DFT results

HSE predicts that ordered Sc2Te1.75Se1.25 (P1) has an average distance d_avg from Se to the 4 nearest atoms of 2.742 angstrom.

r²SCAN gives Li2In4Bi2Se3S (C2) an average distance d_avg from Se to the 4 nearest atoms of 2.623 angstrom and an average distance d_avg from S to the 4 nearest atoms of 2.510 angstrom.

HSE predicts that Mg3HgTe2Se2 (Cmm2) has an average distance d_avg from Se to the 4 nearest atoms of 2.636 angstrom.

HSE gives Cu4Zn2Ge2S4TeSe3 (P1) an average distance d_avg from Se to the 4 nearest atoms of 2.447 angstrom.

GGA-PBEsol predicts that ordered Fe2Se0.5S2.5 (C2) has an average distance d_avg from Se to the 4 nearest atoms of 2.321 angstrom and an average distance d_avg from S to the 4 nearest atoms of 2.230 angstrom.

r²SCAN predicts that Ca2Bi2TeSe3Br2 (Cm) has an average distance d_avg from Se to the 4 nearest atoms of 2.937 angstrom and an average distance d_avg from Te to the 4 nearest atoms of 3.096 angstrom.

GGA-PBEsol gives HgZn4SeS3Te (Pm) an average distance d_avg from Se to the 4 nearest atoms of 2.449 angstrom and an average distance d_avg from S to the 4 nearest atoms of 2.378 angstrom.

r²SCAN predicts that MgHg4STeSe3 (Pm) has an average distance d_avg from Se to the 4 nearest atoms of 2.662 angstrom and an average distance d_avg from Te to the 4 nearest atoms of 2.792 angstrom.

r²SCAN predicts that CaBiSe2Br (C2/m) has an average distance d_avg from Se to the 4 nearest atoms of 2.918 angstrom.

r²SCAN gives Cu4Hg2Sn2SeSTe6 (Cm) an average distance d_avg from Se to the 4 nearest atoms of 2.547 angstrom and an average distance d_avg from S to the 4 nearest atoms of 2.442 angstrom.

HSE gives MgCd3Zn2Te2Se4 (Cm) an average distance d_avg from Se to the 4 nearest atoms of 2.596 angstrom and an average distance d_avg from Te to the 4 nearest atoms of 2.763 angstrom.

r²SCAN predicts that Hg3Te2Se (Pm) has an average distance d_avg from Se to the 4 nearest atoms of 2.715 angstrom and an average distance d_avg from Te to the 4 nearest atoms of 2.837 angstrom.

GGA-PBEsol predicts that Cr2In4Se7S (Cm) has an average distance d_avg from Se to the 4 nearest atoms of 2.654 angstrom and an average distance d_avg from S to the 4 nearest atoms of 2.524 angstrom.

r²SCAN predicts that Sc5SiSeS4 (C2/m) has an average distance d_avg from Se to the 4 nearest atoms of 2.662 angstrom and an average distance d_avg from S to the 4 nearest atoms of 2.627 angstrom.

HSE predicts that Mg3SeS2 (Pm) has an average distance d_avg from Se to the 4 nearest atoms of 2.547 angstrom and an average distance d_avg from S to the 4 nearest atoms of 2.463 angstrom.

r²SCAN gives Cu2In2Se3S (C2) an average distance d_avg from Se to the 4 nearest atoms of 2.525 angstrom and an average distance d_avg from S to the 4 nearest atoms of 2.396 angstrom.

HSE gives Mg2Cd4Se2S3Te (Cm) an average distance d_avg from Se to the 4 nearest atoms of 2.645 angstrom and an average distance d_avg from S to the 4 nearest atoms of 2.540 angstrom.

HSE predicts that MgHgZn2Se4 (Cm) has an average distance d_avg from Se to the 4 nearest atoms of 2.550 angstrom.

HSE gives Zn2CdHgTeSe3 (Cm) an average distance d_avg from Se to the 4 nearest atoms of 2.583 angstrom and an average distance d_avg from Te to the 4 nearest atoms of 2.719 angstrom.

r²SCAN gives Hg8SeS3Te4 (C2) an average distance d_avg from Se to the 4 nearest atoms of 2.688 angstrom and an average distance d_avg from S to the 4 nearest atoms of 2.597 angstrom.

r²SCAN gives Hg2Zn3Se3STe (Pm) an average distance d_avg from Se to the 4 nearest atoms of 2.578 angstrom and an average distance d_avg from S to the 4 nearest atoms of 2.488 angstrom.

HSE gives Mg2AgGaSe2S2 (Fmm2) an average distance d_avg from Se to the 4 nearest atoms of 2.547 angstrom.

GGA-PBEsol predicts that TeSeO4 (C2221) has an average distance d_avg from Se to the 4 nearest atoms of 1.883 angstrom.

r²SCAN gives Cd3HgSe3S (Amm2) an average distance d_avg from Se to the 4 nearest atoms of 2.654 angstrom.